With MACE-MPA-0 (machine-learned potential), we obtain for ScNb2Mn3 (P4/mmm) (at 8 GPa) a softest optical mode frequency at q = 0 (negative if unstable) of 95.52 cm⁻¹. With PBEsol, we obtain for tetragonal Al₃CuBa (I4mm) an electronic density of states near the Fermi level (within about 0.2 eV) of 0.473 states/eV per atom, a G_Hill of 36.57 GPa, an isotropic Young's modulus in the Voigt–Reuss–Hill (VRH) scheme of 91.71 GPa, a C11 of 114.9 GPa, a C12 of 20.19 GPa and a C13 of 50.54 GPa. Calculations on tetragonal TaKN₂ (I4̄2d) with r2SCAN yield a direction-averaged hole mass mh (harmonic mean) of 0.968 m0. Calculations on monoclinic NiCaBa (P2₁/m) (-2% uniaxial deformation along [100]) with r2SCAN+rVV10 yield an elastic strain energy of 0.671 meV atom⁻¹ and a σ_uniaxial (tensile > 0) of -0.309 GPa. With HSE12s, we obtain for trigonal In₃RhPd₂ (P3̄m1) an electronic density of states near the Fermi level (within about 0.2 eV) of 0.410 states/eV per atom, a G_Hill of 31.91 GPa, an isotropic Young's modulus in the Voigt–Reuss–Hill (VRH) scheme of 89.14 GPa, a C11 of 211.3 GPa, a C12 of 111.6 GPa and a C13 of 106.9 GPa. Calculations on LuTi2Co3 (P4/mmm) with PBEsol+DMFT yield a maximum dynamically screened moment of a d shell in the paramagnetic state of 0.412 μB, a largest equal-time local magnetic moment of any d shell of 1.617 μB and a quasiparticle mass enhancement of 1.627. Calculations on monoclinic Y₆C₃Se₂S (C2/m) (4.5 GPa) with HSE06 yield a softest optical mode frequency at q = 0 (negative if unstable) of 130.8 cm⁻¹. Calculations on tetragonal HfZnSb (P4/nmm) with PET-OMat-S (machine-learned potential) yield a C44 of 40.63 GPa, a Hill-averaged Poisson ratio of 0.307, a polycrystalline longitudinal sound velocity of 3.633 km/s, a vt (polycrystal) of 1.918 km/s and a Debye temperature (elastic) of 229.7 K. With optPBE-vdW, we obtain for tetragonal Ga₆Ca (P4/mmm) (using the SrGa₆ cell parameters) an electronic density of states near the Fermi level (within about 0.2 eV) of 0.348 states/eV per atom. With PBEsol, we obtain for monoclinic Hg₂ZnO₃ (Cc) a Debye temperature (elastic) of 194.8 K. With LDA, we obtain for NiCuSn4 (P4/mmm) (+3.6% shear strain between [110] and [001]) an electronic density of states near the Fermi level (within about 0.2 eV) of 0.360 states/eV per atom and a shearing stress of 0.895 GPa. With PBEsol, we obtain for AlGaSb2O8 (P2) a volume of 10 Å³ per atom. Calculations on rhombohedral AlZnPSe (R3m) with PBEsol yield a softest optical mode frequency at q = 0 (negative if unstable) of 76.95 cm⁻¹, a one-third of the trace of the high-frequency dielectric tensor of 7.781, a κl,avg (300 K) of 21.73 W m⁻¹ K⁻¹, a κL perpendicular to c at 300 K of 23.16 W m⁻¹ K⁻¹, a c-axis lattice thermal conductivity at 300 K of 18.86 W m⁻¹ K⁻¹ and an isotropic average of the lattice thermal conductivity tensor at 300 K in the absence of isotopic disorder of 22.95 W m⁻¹ K⁻¹. With HISS, we obtain for orthorhombic Pd₂In₄MgSr (Immm) a softest optical mode frequency at q = 0 (negative if unstable) of 64.32 cm⁻¹. With r2SCAN+D3(BJ), we obtain for tetragonal TlPt₂Hf₂Sb (I4̄2d) a formation enthalpy of -0.9 eV/atom. Calculations on Ge2Si (I4/mcm) with LDA (VWN) yield an electronic density of states near the Fermi level (within about 0.2 eV) of 0.401 states/eV per atom.